Calculated properties

crystal  symmetry  functional  remark  calculated Eg [eV]  experiment
InF3  P-3m1  PBEsol  doubtful  3.11  InF3 (R-3c): band gap = 8.2 eV